- fluorite CoSi2 Σ11 (113)[1-10] symmetric tilt boundary with Sn replacing Co, solute coverage of 1.07 nm⁻²: r2SCAN (remark: not checked against measurements) lowest segregation energy relative to the same kind of site in bulk CoSi2 (negative if bound) -0.96 eV